Task: estimate the PET-OMAD-S (machine-learned potential) result for a (110) slab of IrPtGe<sub>4</sub> in I4<sub>1</sub>/amd (8.4 Å film).
Answer: surface energy 1.0 J/m2

Q: What does SCAN+rVV10 give for a (010) slab of V<sub>2</sub>TaNbO<sub>8</sub> in Immm (9.8 Å film) (remark: doubtful: it includes the strain energy of another functional's geometry)?
A: The surface energy is 1.3 J/m2.

Q: What does r2SCAN+D3(BJ) give for the (11-20) surface of ZrTa2NbN4 in P-6m2 (4.5 Å film)?
A: The surface energy is 3.0 J/m2.

Q: What does HSE give for a (11-20) slab of MnRh<sub>3</sub>Ga<sub>2</sub> in P-3m1 (8.5 Å film) (remark: doubtful: it includes the strain energy of another functional's geometry)?
A: The surface energy is 1.9 J/m2.